DFT results

| crystal | symmetry | method | result |
|---|---|---|---|
| MnCsI2Br | I4cm, no. 108 | r2SCAN+U+rVV10 shifted to the HSE06 gap | static refractive index n(0) 1.98; optical permittivity ε_opt 3.91; index of refraction at 589 nm 2.05; birefringence Δn at long wavelengths 0.101; birefringence Δn at 589 nm 0.132; Vd 17 |
| TiRbCs2F6 | P-1, no. 2 | r2SCAN+U shifted to the HSE06 gap | static refractive index n(0) 1.50; optical permittivity ε_opt 2.25; index of refraction at 589 nm 1.51; birefringence Δn at long wavelengths 0.009; birefringence Δn at 589 nm 0.010; Vd 79 |
| CrFrF6 | C2/m, no. 12 | r2SCAN+U shifted to the HSE06 gap | static refractive index n(0) 1.65; optical permittivity ε_opt 2.71; index of refraction at 589 nm 1.69; birefringence Δn at long wavelengths 0.031; birefringence Δn at 589 nm 0.034; Vd 20 |
| NdClF2 | Cmcm, no. 63 | r2SCAN shifted to the HSE06 gap | static refractive index n(0) 1.73; optical permittivity ε_opt 2.98; index of refraction at 589 nm 1.75; birefringence Δn at long wavelengths 0.095; birefringence Δn at 589 nm 0.104; Vd 54 |
| PdTlH2Cl8 | P-1, no. 2 | r2SCAN+rVV10 shifted to the HSE06 gap | static refractive index n(0) 2.03; optical permittivity ε_opt 4.14; index of refraction at 589 nm 2.28; birefringence Δn at long wavelengths 0.203; birefringence Δn at 589 nm 0.536; photon energy at which the direct absorption coefficient reaches 1 μm⁻¹ 2.14 eV |
| Ir(SH)S | R3m | r2SCAN+rVV10 shifted to the HSE06 gap | static refractive index n(0) 2.76; optical permittivity ε_opt 7.61; index of refraction at 589 nm 2.99; birefringence Δn at long wavelengths 0.252; birefringence Δn at 589 nm 0.294; photon energy at which the direct absorption coefficient reaches 1 μm⁻¹ 2.61 eV |
| MgMn2Si4O12 | C2 | r2SCAN+U shifted to the HSE06 gap | static refractive index n(0) 1.75; optical permittivity ε_opt 3.08; index of refraction at 589 nm 1.79; birefringence Δn at long wavelengths 0.137; birefringence Δn at 589 nm 0.162; Vd 29 |
| alpha-VTeO4 | P21/c | r2SCAN+U+rVV10 shifted to the HSE06 gap | static refractive index n(0) 2.14; optical permittivity ε_opt 4.58; index of refraction at 589 nm 2.20; birefringence Δn at long wavelengths 0.091; birefringence Δn at 589 nm 0.098; Vd 25 |